DFT results

interstitial H in amorphous In-Si oxide (In:Si = 14:1) was studied in HSE06 (relaxed in HSE06) (remark: a learned potential made the glass; probably too shallow; leaves out levels buried in the valence band), where its scatter (standard deviation) over sites of the occupied Kohn-Sham level of H, q = -1 equals 0.18 eV.